Q: What does r²SCAN give for Ba₂GaPPt₆ (#166)?
A: The 11 component of the elastic stiffness tensor in Voigt notation is 173 GPa, the 12 component of the elastic stiffness tensor in Voigt notation is 94.8 GPa, the 13 component of the elastic stiffness tensor in Voigt notation is 101 GPa, the 33 component of the elastic stiffness tensor in Voigt notation is 150 GPa, the 44 component of the elastic stiffness tensor in Voigt notation is 27.2 GPa and the 14 component of the elastic stiffness tensor in Voigt notation is -8.9 GPa.

Task: estimate the r²SCAN+rVV10 result for C₁₀H₁₂N₂O₆SZn (#15).
Answer: 46 component of the elastic stiffness tensor in Voigt notation -1.5 GPa

Q: What does r²SCAN+rVV10 give for C₁₆H₃₆Ag₂N₄O₅ (#5)?
A: The 46 component of the elastic stiffness tensor in Voigt notation is 0.6 GPa.

Task: estimate the r²SCAN result for BiNi₂Sr₅ (#140).
Answer: 11 component of the elastic stiffness tensor in Voigt notation 47.0 GPa, 12 component of the elastic stiffness tensor in Voigt notation 20.3 GPa, 13 component of the elastic stiffness tensor in Voigt notation 21.7 GPa, 33 component of the elastic stiffness tensor in Voigt notation 35.6 GPa, 44 component of the elastic stiffness tensor in Voigt notation 18.5 GPa and 66 component of the elastic stiffness tensor in Voigt notation 12.0 GPa